Simulation summary

| compound | case | method | remark | binding energy Eb of the fluorine 1s level with respect to the vacuum level of the surface without adsorbates (calibrated to one measured line) [eV] |
|---|---|---|---|---|
| HfO2(001) (monoclinic, fluorinated, bridging F: 7.6 nm⁻²) | surface F atom (bonded to 2 Hf, and to Hf of the adsorbate; 0.1 Å above the adsorbate-free surface's top heavy atom) beside intact adsorbed Hf(NMe2)4, adsorbed at a surface density of 0.95 × 10¹⁴ per cm² | r²SCAN ΔSCF on r²SCAN+rVV10 geometries | its lab check passed, but had no case like this; one of several forms of this termination; the surface is metastable, as it has a lower form | 691.38 |